Calculated properties

r²SCAN gives K2Mg3GeP4 (space group C222) a mean electron effective mass of 0.43 m_e.
BEEF-vdW predicts that Ba2TiPdO6 (space group Fm-3m) (remark: doubtful) has a mean electron effective mass of 0.35 m_e.
AM05 gives BaPb2Te3 (space group P-3m1) a mean electron effective mass of 0.18 m_e.
r²SCAN gives NaLiBeS2 (space group Ima2) a mean electron effective mass of 0.79 m_e.
PBEsol+D3 predicts that NaAgIn2Se3Te (space group P1) has a mean electron effective mass of 0.10 m_e.
HISS predicts that SrCaSnO4 (space group Pmc21) has a mean electron effective mass of 0.39 m_e.
HISS+SOC predicts that CaAg2GeS4 (space group I222) has a mean electron effective mass of 0.26 m_e.
HSE06 predicts that ThOsH6 (space group R-3m) has a mean electron effective mass of 0.68 m_e.